Simulation summary

crystal	space group	system	method	remark	result	expt.
ordered CdSe0.2Te0.8	No. 160	Sb on the Te site (Sb_Te) (site 4 of 4), 8.33% Sb substitution	GGA-PBE	-	a-axis lattice constant 4.610 Å; c lattice constant 56.72 Å; average nearest-neighbor distance at the 4-coordinate dopant site 2.792 Å; ΔV/V (per-atom volumes) -0.267 %	-
Na4Zn4AsPSb2	No. 107	-	SevenNet-l3i5 (machine-learned potential)	-	G_VRH 11.15 GPa; Hill Young's modulus E_H 29.96 GPa; maximum phonon frequency at Γ (simulation cell) 212.1 cm⁻¹; formation energy referenced to the P4mm phases of Na2Zn2AsSb and Na2Zn2PSb -0.590 meV atom⁻¹	-
In2GaAs3	No. 119	(100) surface, 8.4 Å thin film	GGA-PBEsol	-	electron affinity (EA) 4.0 eV	-
tetragonal PbTiO3	No. 99	neutral O vacancy defect (Vac_O) (2-fold site), 30-atom supercell at +0.5% equibiaxial strain parallel to (001), pure elements as reservoirs	SevenNet-l3i5 (machine-learned potential)	-	E_form 4.9 eV	-
Sc3SbTe6	-	ultrathin sheet	PET-OMAD-S (machine-learned potential)	-	ΔE_f -0.9 eV per atom	-
CoNiAl2	No. 139	-	GGA-PBE	-	C13 148.4 GPa; C33 191.5 GPa; C44 126.6 GPa; maximum site-projected spin moment 0.530 Bohr magnetons	-
epsilon-FeSi-type NiSi	-	Cu on the Ni site (Cu_Ni), 25% Cu substitution	r2SCAN meta-GGA	-	electronic DOS in a window of about ±0.4 eV centered on the Fermi energy 0.403 states/eV per atom	-
TiS	-	(11-20) film, about 11 Å thick, with Te for the outermost S	GGA-PBEsol	-	magnetic moment 0.1 μ_B/atom	-
β-Ga2Se3	No. 9	(010) surface, 11.7 Å thin film	GGA-PBEsol	-	calculated lowest direct band-gap energy E_dir 1.370 eV	bulk Ga2Se3 (β, Cc): band gap 1.98 eV (300 K, electrical)
scheelite-type HfGeO4	-	-	HSE03	-	calculated largest spacing between adjacent energy levels near the Fermi level 5.675 eV; calculated highest occupied to lowest unoccupied eigenvalue gap 5.675 eV	-
B1 SnC	-	(001) surface, 11.9 Å thin film	GGA-PBEsol	-	calculated VBM–CBM gap 0.0 eV	-
Cu3BrI2	No. 44	-	PW91	-	average electron effective mass 0.12 m_0	-
rutile CrO2	-	(100) surface, 11.0 Å thin film	GGA-PBEsol	doubtful: differences from other cells or methods may come from unequal k-meshes, smearings or other settings	maximum site-projected spin moment 1.724 Bohr magnetons	-
HfSiO4	No. 65	(010) surface, 6.5 Å thin film	GGA-PBE	doubtful: it includes the strain energy of another functional's geometry	E_surf 1.0 J/m^2	-
RuCoNi	P21/m	(010) surface, 5.1 Å film	vdW-DF	-	electronic DOS in a window of about ±0.2 eV centered on the Fermi energy 1.627 states/eV per atom; spin polarization near the Fermi level -15.91 %; maximum site-projected spin moment 1.595 Bohr magnetons	-
In2AlP3	No. 156	neutral interstitial Ar atom (Ar_i), 24-atom simulation cell, with respect to the elemental phases	DFT-LDA	doubtful: it includes the strain energy of another functional's geometry	E_form 3.7 eV	-